Computed values

| crystal | space group | case | method | remark | result |
|---|---|---|---|---|---|
| Al6P4AsSb | Pm | Te at the P position (TeP) (site 4 of 4), substituted fraction x = 1/16 | r²SCAN | - | lattice constant a 6.923 Å; lattice constant b 3.987 Å; lattice constant c 9.788 Å; mean distance from the doped site to its 4 nearest neighbours 2.688 Å; change in volume per atom 1.254 % |
| AuAlS2 | C2/c | (001) surface plane, d_slab = 8.8 Å | HSE | - | mean distance to the nearest neighbour 2.303 Å; distance between the film's outermost nuclei 7.416 Å; shortest distance between two atoms 2.268 Å |
| Pt2Cu3Al2 | R3m | (11-20) surface plane, d_slab = 6.9 Å | LDA | - | density of states within about 0.2 eV of the Fermi level 0.510 states/eV per atom |
| RhTeBr | P3m1 | free-standing 2D crystal, layer count 4 | r2SCAN+D3(BJ) | doubtful | work function 4.0 eV |
| ordered Al0.5Ga0.5N | P3m1 | neutral Ga vacancy (VGa) (site 2 of 2), 32-atom simulation cell | GGA-PBEsol | doubtful: the moment doesn't fit the electron count, so bands are partly filled on this k-mesh | net spin moment of the cell 1.439 μB; largest spin moment on one atom 0.346 μB |
| BaPtPdIn2 | P4/nmm | - | r2SCAN+SOC | doubtful: it includes the strain energy of another functional's geometry | energy of formation -0.7 eV per atom |
| Ca5Au4In | P4/mmm | Zn at the Au position (ZnAu) (site 2 of 2), substituted fraction x = 1/16 | GGA-PBEsol | doubtful | density of states within about 0.4 eV of the Fermi level 0.555 states/eV per atom |
| Sc3Pd2In4 | P3 | Hf at the Sc position (HfSc), substituted fraction x = 1/9 | GGA-PBEsol | - | density of states within about 0.4 eV of the Fermi level 0.446 states/eV per atom |
| Fe2Co3Ge | P-3m1 | (10-10) surface plane, d_slab = 13.8 Å | r²SCAN | - | work function 4.1 eV |
| Pt2CuAl | P4/mmm | Zn at the Al position (ZnAl), substituted fraction x = 1/8 | HSE | - | density of states within about 0.4 eV of the Fermi level 0.177 states/eV per atom |
| Zr5C4N | Immm | - | PET-OMat-S (machine-learned potential) | - | shear modulus (Hill average) 159.1 GPa; Young's modulus (Hill average) 383.8 GPa; Poisson's ratio (Hill average) 0.206; longitudinal speed of sound in a polycrystal 8.024 km/s; transverse speed of sound in a polycrystal 4.881 km/s; elastic Debye temperature 684.8 K |
| Ag2In3 | C2/m | - | HSE | doubtful: it includes the strain energy of another functional's geometry | energy of formation 0.0 eV per atom |
| Sn2Se3 | Pnma | (010) surface, 4.0 Å film | HSE | - | ionization potential 6.2 eV |
| Fe2Pt4Ni5 | C2/m | neutral Pt vacancy (next to 1 Fe, 7 Ni and 4 Pt), 33-atom cell | r²SCAN | - | density of states within about 0.4 eV of the Fermi level 0.778 states/eV per atom; spin polarisation near the Fermi level -57.94 %; net spin moment of the cell 34.67 μB; largest spin moment on one atom 3.363 μB |
| Cr4SbSe8 | R-3m | neutral H in an interstitial position (H_i), 26-atom simulation cell | r²SCAN | - | density of states within about 0.4 eV of the Fermi level 0.292 states/eV per atom; spin polarisation near the Fermi level 77.45 %; net spin moment of the cell 23.07 μB; largest spin moment on one atom 3.237 μB |
| epsilon-indium sulfide | - | Re at the In position (ReIn), substituted fraction x = 1/12 | vdW-DF2 | doubtful: it includes the strain energy of another functional's geometry | substitution energy 1.2 eV |
| PdCoO2 delafossite | - | Hf at the Co position (HfCo), substituted fraction x = 1/7 | GGA-PBEsol | - | density of states within about 0.4 eV of the Fermi level 0.365 states/eV per atom |
| RhNi4Al5 | P4/mmm | (110) surface plane, d_slab = 4.1 Å | MACE-MPA-0 (machine-learned potential) | - | surface energy 1.7 J/m² |
| Ru2Ir3Zn | P4/mmm | (110) surface, 7.6 Å film | GGA-PBEsol | - | work function 5.2 eV |
| ordered SnS1.2Se0.8 | Cm | Al at the Sn position (AlSn) (next to 6 S), substituted fraction x = 1/10 | r2SCAN+D3(BJ)-ATM+SOC | doubtful: it includes the strain energy of another functional's geometry | substitution energy -0.5 eV |
| Ag4Zn3 | Cmmm | neutral Ag vacancy (15-fold site), 28-atom cell | GGA-PBEsol | - | density of states within about 0.4 eV of the Fermi level 0.319 states/eV per atom |
| Zn3Mo2O9 | P21/m | P at the O position (PO) (site 5 of 7), substituted fraction x = 1/36 | DD-r2SCANH | - | calculated widest gap near the Fermi level 3.042 eV; calculated gap between filled and empty levels 3.042 eV; net spin moment of the cell 1 μB; largest spin moment on one atom 0.352 μB |
| SrZr2Pt2 | I4/mmm | neutral Zr interstitial, 25-atom cell, from the pure elements | r²SCAN | - | defect formation energy 2.7 eV |
| CaBiO2I | I4mm | - | HSE | - | volume 22 Å³ per atom |
| hexagonal perovskite RbCoCl3 | P63/mmc | (11-20) surface, 6.9 Å film | r²SCAN | doubtful: the run may have ended in a false, metastable or unconverged electronic or spin state | ionization potential 5.7 eV |
| Fe3AlSi2 | P4/mmm | - | vdW-DF-cx | - | density of states within about 0.4 eV of the Fermi level 0.622 states/eV per atom |
| Hf2Ni2AlAs | I-42d | - | GGA-PBEsol | doubtful | mean electron mass 0.47 electron masses |
| arsenic monosulfide (AsS) | C2/m | Sb at the S position (SbS), substituted fraction x = 1/24 | rVV10 | - | density of states within about 0.4 eV of the Fermi level 0.121 states/eV per atom |
| Zn2AlIn2MnS8 | C2/m | - | GGA-PBEsol | - | density of states within about 0.4 eV of the Fermi level 0.204 states/eV per atom; spin polarisation near the Fermi level 28.72 %; largest spin moment on one atom 3.536 μB; energy of mixing from Zn2In3MnS8 and Zn2Al3MnS8 in the R-3m structure 12.21 meV/atom |
| Mg8LaZn4 | I4/mmm | In at the Zn position (InZn) (site 1 of 2), substituted fraction x = 1/16 | SevenNet-0 (machine-learned potential) | - | substitution energy -0.1 eV |
| TiCoGe2 | P4/nmm | (100) surface, 3.7 Å film | GGA-PBEsol | - | surface energy 1.5 J/m² |
| RuPt2 | I4/mmm | (001) surface, 5.8 Å film | rev-vdW-DF2 | doubtful | density of states within about 0.2 eV of the Fermi level 1.445 states/eV per atom |